Computed values

initially clean Al(111) with 3.6 Cl atoms added per nm², recoil ejection of AlCl from the surface, kick along the outward normal to the group fragment of 1 Al and 1 Cl as a whole, which has 2 Al-Al and 2 Al-Cl bonds to the surface and whose Al lies 1.65 Å below the highest atom, 0.83 nm² cell at 0 K by r²SCAN → mean length of the Al-Al bonds anchoring it to the surface, before the kick 2.77 angstrom, mean length of its Al–Cl bonds with the surface prior to the kick 2.28 angstrom, initial Al-Cl bond length within the group 2.12 angstrom, total QTAIM charge of the group prior to recoil 0.72 e, QTAIM charge of the kicked Al atom prior to the kick 1.52 e, pre-recoil average Bader net charge of the aluminum atoms bonded to it 0.07 e